Computed values

Pb at the Al position in K3AlO3 [#12] (1 out of 4) was studied in DFT (PBEsol), where its cell spin magnetic moment equals 1 Bohr magnetons and its highest spin magnetic moment among all atomic sites equals 0.221 Bohr magnetons.